Ba2MgAg2 (No. 127) by r2SCAN -> ρλ along the worst axis 23.9 ×10⁻¹⁶ Ω m²
HgCdTe2 (Pmn21) by r2SCAN+rVV10 -> elastic constant C11 60.9 GPa, elastic constant C12 36.6 GPa, elastic constant C13 28.9 GPa, elastic constant C22 60.3 GPa, elastic constant C23 29.0 GPa, elastic constant C33 73.2 GPa
Mg4Ag4Zn3 (No. 139) by r2SCAN -> average QTAIM atomic volume of Mg 6.2 Å³, average QTAIM atomic volume of Ag 24.0 Å³, average QTAIM atomic volume of Zn 22.5 Å³
Sc3Co2Ga4 (No. 12) by r2SCAN -> ρλ along the worst axis 46.5 ×10⁻¹⁶ Ω m²
Lu2O2(O2) (No. 12) by r2SCAN -> elastic constant C46 8.7 GPa
cubic Sc2O3 (No. 206) by r2SCAN -> elastic constant C11 287 GPa, elastic constant C12 130 GPa, elastic constant C44 92.5 GPa
ternary skutterudite Rh2Ge3Se3 by r2SCAN -> m*_DOS (electrons) 4.2 m_e, 300 K effective density of conduction-band states N_C 2.2e+20 cm⁻³, ΔE to next CB 0.00 eV, hole eff. mass 0.23 m_e, effective hole mass for density of states calculations 0.21 m_e, effective DOS N_v (T = 300 K) 2.4e+18 cm⁻³
TiNi7 (No. 225) by r2SCAN -> reflectance at 450 nm 62 %, reflectance at 550 nm 63 %, reflectance at 633 nm 65 %, reflectance at 650 nm 65 %
V2NiSi2 (No. 12) by r2SCAN -> average QTAIM atomic volume of V 10.7 Å³, average QTAIM atomic volume of Ni 13.3 Å³, average QTAIM atomic volume of Si 14.5 Å³
K2NaFeO3 (No. 67) by r2SCAN+U -> magnetization M 0.00 Bohr magnetons per atom
V2O2F3 (No. 2) by r2SCAN+U -> average QTAIM atomic volume of V 7.3 Å³, average QTAIM atomic volume of O 11.9 Å³, average QTAIM atomic volume of F 12.4 Å³
FeC6N2H4Br2 (No. 26) by r2SCAN+rVV10 -> average QTAIM atomic volume of Fe 10.5 Å³, average QTAIM atomic volume of C 10.7 Å³, average QTAIM atomic volume of N 16.1 Å³, average QTAIM atomic volume of H 6.0 Å³, average QTAIM atomic volume of Br 36.0 Å³